At the HSE06 ΔSCF level, a Si atom (bonded to 4 Si at 2.33 to 2.34 Å; 2.6 Å from the defect's centre; 8.9 Å into the Si from the other interface) at interstitial H (charge -1; 9.0 Å into the Si from the interface) in a stack of SiO2 on Si(001) under 1.5% biaxial compression (remark: atoms' shifts narrowly missed their lab check; one small model of the interface; the frozen core made Si's shifts 12% too large in test molecules) shows a core-level Si 2p binding-energy shift (relative to the same atom without the defect) of -0.59 eV.
At the r2SCAN meta-GGA level, interstitially incorporated Nb in amorphous Ru46W28N26 (initially placed in the largest voids and relaxed, averaged over sites) (remark: this method missed its lab check; a learned potential made the glass; the glass settled further at some sites; an estimate, as the glass settled further at some sites; single hops understate the barrier to diffusion) shows a solution energy at the easiest hop's saddle (against bulk Nb) of 0.46 eV.
At the HISS level, one Cl atom replacing one O atom in amorphous In-Ga-Zn oxide (In:Ga:Zn atomic ratio 2:2:1) (O site, original bond lengths Ga–O 1.93 Å, In–O 2.09 and 2.15 Å, Zn–O 2.15 Å, E_F at the CBM, referenced to ½Cl2 and ½O2) (remark: a learned potential made the glass; not checked against measurements; one site in one model) shows a formation energy (charge +1) of 2.74 eV.
According to transition-state theory with Eckart tunneling on PBE0-D3(BJ)//ωB97X-D3(BJ), the gas-phase protolysis Ta(CH3)3Cl2 + HCOOH → Ta(HCOO)(CH3)3Cl + HCl (remark: the same calculation in ωB97M-V missed its lab check on rates) has a log10 of the rate constant in cm³ molecule⁻¹ s⁻¹ (100 °C, high-pressure limit) of -15.7, a log10 of the rate constant in cm³ molecule⁻¹ s⁻¹ (200 °C, high-pressure limit) of -15.6, a log10 of the rate constant in cm³ molecule⁻¹ s⁻¹ (300 °C, high-pressure limit) of -15.4 and a log10 of the rate constant in cm³ molecule⁻¹ s⁻¹ (400 °C, high-pressure limit) of -15.2.
At the DD-PBE0 on HSE06 geometries level, Ti on the Hf site complexed with an interstitial H atom in zircon-type hafnium silicate (charge 0, spin 1/2, about C1 symmetry, nucleus: O with 1 Si at 1.62 Å, 1 Hf at 2.11 Å and 1 Ti at 2.17 Å, 2.17 Å from the atom with the most spin) shows an isotropic ¹⁷O hyperfine coupling a of 2.32 MHz, an axial ¹⁷O hyperfine coupling b (A∥ = a + 2b) of -0.69 MHz and a net spin on the atom (in its Voronoi cell) of 0.000 electrons.
According to r2SCAN with half a core hole, an O atom (neighbours Ga at 1.81 Å (which has 4 O), In at 2.01 Å (5 O), Zn at 2.48 Å (5 O)) in amorphous In-Ga-Zn oxide (In:Ga:Zn = 1:2:1) (defect-free, quenched sample 6, 1 eV broadening, energy scale calibrated to ZnO's measured peak) (remark: not checked against measurements; a learned potential made the glass) has a peak cross-section of the O K-edge absorption (1st of 3 peaks) of 0.88 Mb, a peak cross-section of the O K-edge absorption (2nd of 3 peaks) of 1.05 Mb and a peak cross-section of the O K-edge absorption (3rd of 3 peaks) of 0.46 Mb.
According to PBEsol ΔSCF on r2SCAN geometries, B on Mg's site next to Na on Mg's site in MgO (space group Fm-3m) (charge 0, atom: O with 1 B at 1.40 Å, 3 Mg at 2.14 to 2.25 Å and 1 Na at 2.24 Å, 1.4 Å from the defect) (remark: such values missed their lab check) has a core-level O 1s binding-energy shift (relative to the perfect crystal) of 1.53 eV.
According to r2SCAN + T-matrix and Boltzmann transport, Co on the Ga site in rhombohedral ZnInGaO4 (indium gallium zinc oxide) (space group R3m) (ordered structure, neutral defect with 2 unpaired electrons, defect concentration 1×10²⁰ cm⁻³, T = 300 K, RTA) (remark: this method missed its lab check; leaves out scattering by the defect's spin or reorientation; the real, disordered material conducts heat much less well) has a phonon mean free path (below which 50% of the heat is carried) of 160 nm.
According to HISS, C on the N site complexed with a vacancy on the Al sublattice in w-aluminum nitride (total spin moment of 0 μB in the +2 charge state and 1 μB in the +1 charge state) (remark: it has rearranged away from the named sites; the same atoms are lower as another defect; one charge is never the lowest (negative U); an unsure charge correction; this method missed its lab check) has a transition level above valence band (+2/+1) of 3.22 eV and a transition level below conduction band (+2/+1) of 3.40 eV.
According to ωB97M-V/SMD//B3LYP-D4, the water-only wet step that hydrolyses the Si-O bond of Si(C2H5)(CH3)2-OSiH3 (silylated oxide or low-k film cluster model) (direct reaction in pure water with 3 more waters included explicitly, no intermediate adduct) (remark: this method missed its lab check) has a Gibbs energy barrier at 25 °C (largest rise from the reactants or any minimum reached first) of 136.1 kJ/mol and a log10 of the Eyring rate per bond in s⁻¹ (25 °C, in pure water) of -11.0.
At the RPBE on rescaled rev-vdW-DF2 geometries level, one nickel atom incorporated on the silicon sublattice of TiSi at 0.7 Å below the Si/Ti-terminated (210) face (b shortest, a longest axis (b < c < a)) (remark: the same calculation in rev-vdW-DF2 missed its lab check on pure metals) shows a substitution energy (Ni taken from ferromagnetic solid Ni, Si returned to solid Si) of 1.01 eV and a segregation energy (from the like site 5.0 Å deep, negative if this site is favored) of 0.22 eV.
At the r2SCAN meta-GGA level, Al on the Ge site complexed with As on the Ge site in argutite (germania) (in the q = 0 charge state) shows a Bader charge of O (mean over 2 atoms 1.2 Å from the defect's centre) of -1.31 e, a Bader charge of O (mean over 2 atoms 2.4 Å from the defect's centre, the lower in value of 2 sorts there) of -1.36 e, a Bader charge of O (mean over 2 atoms 2.4 Å from the defect's centre, the higher in value of 2 sorts there) of -1.25 e, a Bader charge of O (mean over 2 atoms 3.1 Å from the defect's centre, the lower in value of 2 sorts there) of -1.39 e, a Bader charge of O (mean over 2 atoms 3.1 Å from the defect's centre, the higher in value of 2 sorts there) of -1.23 e and a Bader charge of O (mean over 2 atoms 3.6 Å from the defect's centre) of -1.29 e.
According to LAK on r2SCAN geometries, an H atom (of a hydroxyl; nearest O at 0.980 and 1.80 Å; its O has Ga at 1.87 Å (which has 5 O), Ga at 1.98 Å (5 O)) at interstitial H (charge +1; as a hydroxyl; nearest metals Ga at 2.4 Å, Zn at 2.5 Å, Ga at 2.6 Å, Ga at 3.0 Å and Ga at 3.1 Å) in amorphous gallium zinc oxide with an atomic Ga:Zn ratio of 2:1 (remark: such values missed their lab check, which had only other elements; a learned potential made the glass) has a quadrupole coupling C_Q of ²H of 0.242 MHz and a field-gradient asymmetry η of 0.10.
According to r2SCAN meta-GGA, an ordered alloy with W on 1 of 16 Ru sites in Ru (space group P63/mmc) (neutral Ru15W cell of symmetry P-6m2, in tension along [0001], other stresses relaxed) has a true tensile stress (at 14.1% tensile strain) of 42.0 GPa, a true tensile stress (at 14.4% tensile strain) of 41.7 GPa and a true tensile stress (at 15% tensile strain) of 41.0 GPa.
According to collision-limit rate theory on ωB97M-V//ωB97X-D3(BJ), the homogeneous gas-phase ligand metathesis YCl3 + SiH3N(CH3)2 → Y(N(CH3)2)Cl2 + SiH3Cl (remark: not checked against measurements; no saddle was found, and the real rate may be far lower; the pair may be trapped as a complex) has a log10 of an upper bound on the reaction probability per collision (100 °C, high-pressure limit) of -9.9, a log10 of an upper bound on the reaction probability per collision (200 °C, high-pressure limit) of -7.9, a log10 of an upper bound on the reaction probability per collision (300 °C, high-pressure limit) of -6.6 and a log10 of an upper bound on the reaction probability per collision (400 °C, high-pressure limit) of -5.8.
At the transition-state theory on r2SCAN+rVV10 level, Sn single adatom on wurtzite-structure ZnO (10-10), no adsorbates (remark: this method missed its lab check on barriers; the adatom is metastable, as it's lower once it enters or rearranges the surface; assumes that the spin changes freely along the path) shows a rate per path of hopping in the second easiest direction (25 °C) of 8.8e-11 s⁻¹, a rate per path of hopping in the second easiest direction (100 °C) of 3.9e-06 s⁻¹, a rate per path of hopping in the second easiest direction (250 °C) of 0.79 s⁻¹ and a rate per path of hopping in the second easiest direction (400 °C) of 690 s⁻¹.